When CdPd2Pt (No. 123) (using the PtPd2In cell parameters) is calculated with vdW-DF3-opt2, the density of states within about 0.2 eV of the Fermi level is 0.926 states/eV per atom and the mean Fermi velocity is 3.465 10⁵ m/s.